DFT results

| Crystal | Functional | Remark | Activation barrier from the adsorbed reactant [eV] |
|---|---|---|---|
| loss of the cyclo-CCHCHCHCH ligand from Ir(cyclo-CCHCHCHCH)(C<sub>2</sub>H<sub>4</sub>)<sub>2</sub>* to the Ir(111) surface, leaving Ir(C<sub>2</sub>H<sub>4</sub>)<sub>2</sub>* | rev-vdW-DF2 | this method missed its lab check; the saddle has no imaginary mode on a rigid slab; the saddle is mainly another motion than the bond's breaking | 0.83 |